Al2 Co1 Cu1 (space group P4/mmm, #123), pressure: 2.5 GPa by SCAN → density of states within about 0.2 eV of the Fermi level 0.275 states/eV per atom, mean Fermi velocity 7.480 10⁵ m/s, spin polarisation near the Fermi level 4.97 %, largest spin moment on one atom 0.707 μB
Sc2InGaO6 (space group P-6m2) by GGA-PBEsol → hole mass (harmonic mean over directions) 1.176 m_e
K2AuAlI6 (space group P4/mmm) by GGA-PBE → formation energy -0.88 eV/atom
fluorite-type SrCl2 (space group Fm-3m) by RPBE → theoretical smallest direct gap 5.679 eV [measured: band gap 7.5 eV]
N2 O1 Ti2 (space group I4/mmm, #139) by GGA-PBEsol → density 3.327 g/cm³, mean distance to the nearest neighbour 1.880 Å, lattice constant a 3.756 Å, lattice constant c 9.888 Å, mean distance from the Ti site to its 4 nearest neighbours 1.946 Å
cubic cesium lead fluoride (space group Pm-3m, #221), uniaxially strained by +1.5% along [001] by PET-MAD-S 1.6 (machine-learned potential) → energy relative to the unstrained cell 1.291 meV/atom, uniaxial stress, positive in tension 1.200 GPa
α-Ti3C2Si, biaxial ε∥ = +1.6%, (0001) plane by MACE-MPA-0 (machine-learned potential) → energy relative to the unstrained cell 8.497 meV/atom, mean in-plane stress, positive in tension 6.816 GPa
NaCu3O2 (space group R-3m), at 10 GPa by MACE-MPA-0 (machine-learned potential) (remark: doubtful: it relaxed to a cell whose proportions differ from the given one's by over 8%) → volume 13.3 Å³/atom